Simulation summary

Sb(BO3)(TeO3) (space group P31c, no. 159), wavelength: 1064 by at 1064 nm, r2SCAN carried to HSE06's gap by Miller's rule → largest effective NLO coefficient among phase-matching directions at 1064 nm 4.78 pm/V, nonlinear optical figure of merit d²/n³ for phase matching at 1064 nm 3.22 pm²/V², powder SHG coefficient at 1064 nm 6.25 pm/V, largest nonlinear optical coefficient d at 1064 nm with all waves polarised in the same direction 8.32 pm/V
Na4Zn3V3O12Cl (space group P-43n, no. 218), wavelength: 1064 by at 1064 nm, r2SCAN carried to HSE06's gap by Miller's rule → largest effective NLO coefficient among phase-matching directions at 1064 nm 0.00 pm/V, nonlinear optical figure of merit d²/n³ for phase matching at 1064 nm 0.00 pm²/V², powder SHG coefficient at 1064 nm 1.52 pm/V, largest nonlinear optical coefficient d at 1064 nm with all waves polarised in the same direction 2.07 pm/V